Computed values

DFT-r2SCAN predicts that tetragonal Au₅InMg₄ in P4/mmm has a compression modulus of 89 GPa.

r²SCAN+U predicts that SrCu2(TeO3)2Cl2 in P21 has a net spin moment of 0.00 μB per atom.

DFT-r2SCAN predicts that tetragonal Sc₈Zn in I4/mmm has an average Zn Bader charge of -2.08 e.

DFT-r2SCAN gives orthorhombic GaSiY in Imma a R at λ = 450 nm of 52 %, a R at λ = 550 nm of 54 %, a R at λ = 633 nm of 53 % and a R at λ = 650 nm of 54 %.

r²SCAN+rVV10 predicts that monoclinic HfSbSe₄ in C2/m has an average QTAIM atomic volume of Hf of 13.3 Å3, an average QTAIM atomic volume of Sb of 19.3 Å3 and an average QTAIM atomic volume of Se of 31.3 Å3.

DFT-r2SCAN gives tetragonal Co₂La₂P₄Pd in P4̄m2 a density of states at the Fermi level of 0.34 per eV per atom.

DFT-HSE06 predicts that orthorhombic CaFe₂LaO₆ in Pmn2₁ has a computed bandgap energy of 0.00 eV.

DFT-r2SCAN gives tetragonal AgAl₄Cu₃Y₂ in P4̄m2 a cell volume per atom of 17.7 Å3/atom.

r²SCAN+SOC gives orthorhombic GaLa₃Se₆ in Cmc2₁ a valence-band spin-splitting energy of 11 meV, a valence-band spin-splitting strength αv of 0.09 eV Å and a spin splitting of the conduction band of 0.00 meV.

DFT-r2SCAN predicts that Sr2Pt4Zn3Ga in P-4m2 has a compression modulus of 102 GPa.

r²SCAN+rVV10 gives triclinic CuC₆H₈O₄·2H₂O in P1̄ a m(Cu) of 0.70 Bohr magnetons.

r²SCAN+rVV10 shifted to the HSE06 gap predicts that LiBiSnTe3 in P3m1 has a computed onset energy in excess of the band gap Eg of 0.24 eV, an optical absorption edge at 10 μm⁻¹ (direct transitions only) of 1.29 eV, an absorption coefficient at 589 nm from direct transitions of 47 per μm and an ideal solar cell efficiency for a 0.5 μm thick absorber with direct absorption only of 23.1 %.

DFT-r2SCAN gives orthorhombic AlMg₈Zn₂ in Immm a N_3d(EF) of Zn in states/(eV·Zn atom) of 0.005 and a N_3p(EF) of Al in states/(eV·Al atom) of 0.45.

DFT-HSE06 gives hexagonal Ba₃Fe₂IrO₉ in P6₃mc a size of the largest magnetic moment inside any iron atomic sphere of 3.90 Bohr magnetons, a size of the largest magnetic moment inside any iridium atomic sphere of 1.22 Bohr magnetons and a size of the largest magnetic moment inside any oxygen atomic sphere of 0.27 Bohr magnetons.

DFT-HSE06 predicts that RbAgPdF5 in Imma has a computed band gap in one spin channel of 3.59 eV.

r²SCAN+rVV10 predicts that tetragonal AlBa₄Sb₄ in P4₂/nmc has a R at λ = 450 nm of 29 %, a R at λ = 550 nm of 29 %, a R at λ = 633 nm of 28 % and a R at λ = 650 nm of 28 %.

DFT-r2SCAN gives rhombohedral Sb₂Ti₃V₃ in R32 a shortest Ti–V distance of 2.54 Å and a shortest V–Sb distance of 2.83 Å.

r²SCAN+rVV10 gives monoclinic K₃Te₆U₂Y in C2/m an absolute value of the spin moment μS at the U site (SOC included) of 2.65 Bohr magnetons and a net μ_spin (SOC) of 5.78 μB per formula unit.

r²SCAN+U gives monoclinic Cs₂CuI₆Pu in C2/m a formation enthalpy of -1.36 eV/atom.

DFT-r2SCAN predicts that orthorhombic GaIn₅Sn₂ in Pbam has an average QTAIM atomic volume of In of 25.7 Å3, an average QTAIM atomic volume of Ga of 20.7 Å3 and an average QTAIM atomic volume of Sn of 27.7 Å3.

DFT-r2SCAN gives orthorhombic IrPd₂Zr₃ in Cmmm a shortest Zr–Ir distance of 2.81 Å and a shortest Zr–Pd distance of 2.83 Å.

DFT-r2SCAN gives monoclinic AlAu₂Ca₂ in C2/m an interband part of Im ε(ω) at a photon energy of 0.5 eV of 92, an interband part of Im ε(ω) at a photon energy of 0.75 eV of 53, an interband part of Im ε(ω) at a photon energy of 1 eV of 32, an interband part of Im ε(ω) at a photon energy of 1.25 eV of 22, an interband part of Im ε(ω) at a photon energy of 1.5 eV of 19 and an interband part of Im ε(ω) at a photon energy of 2 eV of 12.

r²SCAN+U predicts that monoclinic C₂FeK₂O₆ in C2/m has an EFG Vzz (C) of 2.90 ×10²¹ V/m² and a ηQ(C) of 0.06.

r²SCAN+rVV10 gives tetragonal Cl₆GaKZr in P4₂nm an average QTAIM atomic volume of K of 21.1 Å3, an average QTAIM atomic volume of Ga of 24.1 Å3, an average QTAIM atomic volume of Zr of 11.7 Å3 and an average QTAIM atomic volume of Cl of 34.7 Å3.